Computed values

- Cl1 F6 Sc1 [Cmcm, #63]: DFT-r2SCAN bulk modulus 28 GPa
- C2 N7 Nb3 Zr6 [P-6m2, #187]: DFT-r2SCAN shear modulus μ 175 GPa, Young's modulus E 432 GPa